Simulation summary

Formula, Space group, Theory, Result
Nb₂MoW, Ama2, r2SCAN, volume 17.1 Å³ per atom
Fe₂SiGe, P4/mmm, vdW-DF2, calculated band gap 0.00 eV